Calculations on Sc incorporated on the Ni sublattice in Ni2Si (Pnma) (the lowest of the inequivalent sites) with PBEsol on r2SCAN geometries (remark: not checked against measurements) yield a heat of solution of scandium (references: bulk Sc and bulk Ni) of 0.60 eV.
With r2SCAN, we obtain for interstitial B in NbC (Fm-3m) (most stable site, B next to 3 C and 1 Nb, B taken from B2H6 with release of H2) (remark: not checked against measurements; the defect's cell may have distorted, which slightly raises its energy) a heat of solution without zero-point correction of 3.39 eV and a ZPE-corrected solution energy of 3.07 eV.
Calculations on Cl trapped at a vacancy of V in V2AlC (P63/mmc) (Cl next to 3 V, one Al atom moved from its own site to a site of V, including the vacancy's formation, Cl taken from HCl with release of H2, removed V referred to the pure element) with r2SCAN (remark: not checked against measurements) yield a heat of solution without zero-point correction of 4.43 eV and a ZPE-corrected solution energy of 4.44 eV.
With r2SCAN, we obtain for the V_Ti–F complex in AlNTi2 (P63/mmc) (F next to 1 Al and 2 Ti, including the vacancy's formation, F taken from F2 gas, removed Ti referred to the pure element) (remark: not checked against measurements) a heat of solution without zero-point correction of -0.02 eV and a ZPE-corrected solution energy of 0.02 eV.
With optB86b-vdW on r2SCAN geometries, we obtain for Zn incorporated on the Nb sublattice in N3Nb4 (I4/mmm) (the lowest of the inequivalent sites, rich limits set by the pure elements or spontaneous vacancies, ignoring other compounds) (remark: not checked against measurements) a solution energy of Zn under Nb-rich conditions, relative to bulk Zn of 2.28 eV and a solution energy of Zn under N-rich conditions, relative to bulk Zn of 0.27 eV.
With PBEsol on r2SCAN geometries, we obtain for Rh incorporated on the N sublattice in NNb (P-6m2) (remark: not checked against measurements) a Rh impurity formation energy, referenced to bulk Rh and N2 of 8.94 eV.
With PBEsol on r2SCAN geometries, we obtain for vanadium incorporated on the Si sublattice in Ni3Si (Pm-3m) (remark: not checked against measurements) a heat of solution of vanadium (references: bulk V and bulk Si) of 1.12 eV.
With PBE0-D3(BJ) on r2SCAN+rVV10 geometries, we obtain for one H2 molecule in Si-rich hydrogenated amorphous silicon nitride (a-SiN:H, 13 at.% H, Si52N56H16 supercell) (at one cell's lowest site, centred 2.18 Å from the nearest atom of the undisturbed glass, closest contact H to H 2.05 Å) (remark: not checked against measurements; the glass is a bond-switching model) an incorporation energy relative to the isolated gas species (negative if bound) of -0.15 eV.
Calculations on an interstitial Os atom in B2Nb (P6/mmm) with r2SCAN (remark: not checked against measurements; the ideal crystal is unstable in this method; it pushes an atom of B off its site) yield a heat of solution of Os from bulk osmium of 7.36 eV.
With optB86b-vdW on r2SCAN geometries, we obtain for an interstitial Nb atom in NiSi (Pnma) (remark: not checked against measurements; it pushes an atom of Ni off its site) a heat of solution of Nb from bulk niobium of 2.34 eV.
Calculations on Pt on W's site in WN (Pm-3m) with r2SCAN (remark: not checked against measurements) yield a heat of solution of platinum (references: bulk Pt and bulk W) of 3.24 eV.
With PBEsol on r2SCAN geometries, we obtain for In on Al's site in PtAl2 (Fm-3m) (rich limits set by the pure elements or spontaneous vacancies, ignoring other compounds) (remark: not checked against measurements) a solution energy of In under Pt-rich conditions, relative to bulk In of -0.41 eV and a solution energy of In under Al-rich conditions, relative to bulk In of 0.89 eV.